{"formula": "InS (indium monosulfide)", "sg": "P-6m2", "case": "keeping the InSe lattice", "xc": "PBE+D3(BJ)", "average electron effective mass [m0]": 0.13, "experiment": "unstrained InS (orthorhombic, Pnnm): electron mass = 0.4 m_e"}